BaCaZnAs₂ (Cmc2₁, no. 36) by HISS => atomic volume 26.7 Å3/atom
NaGaIn2Br6 (R-3) by DFT (r2SCAN) => E_form -1.09 eV per atom
Mg2CdZnO4 (P-4m2) by DFT (LDA) (remark: without LO-TO splitting) => highest phonon wavenumber at q = 0 (without LO–TO splitting) 626 1/cm
ordered Sn₀.₂₅Si₀.₇₅ (P2/m, no. 10) by DFT (PBEsol) => frequency of the lowest Γ-point optical mode (negative values denote imaginary frequencies) 43.57 1/cm, directionally averaged lattice thermal conductivity κL at 300 K 29.36 W m⁻¹ K⁻¹, Tr(κL)/3 at 300 K with zero isotopic mass variance 31.76 W m⁻¹ K⁻¹
Ca₂AsF (Pmmn, no. 59) by DFT (PBEsol) => bulk modulus K 55 GPa
Mg4Zn4Se3S5 (P1) by PET-OMat-S+D3(BJ) (machine-learned potential) => atomic volume 22.1 Å3/atom
KLa₂RuO₆ (C2/m, no. 12) by LAK (remark: not the ground state) => maximum local spin moment 2.219 Bohr magnetons
CdSbP (C2, no. 5), +1.5% [100] uniaxial strain, lateral dimensions fixed by DFT (LDA) => strain energy per atom 1.386 meV/atom, uniaxial stress (+ tensile, − compressive) 1.150 GPa